DFT results

MgAl2Nb6C3 (Cm), Cm order with 67% unlike pairs by PBEsol => electronic density of states near the Fermi level (within about 0.4 eV) 0.388 states/eV per atom
ordered In$_{0.4}$Ga$_{0.2}$Al$_{0.4}$Sb (#119) by PET-OMAD-S (machine-learned potential) => lowest ω$_{opt}$(Γ) (< 0 if imaginary) 37.71 1/cm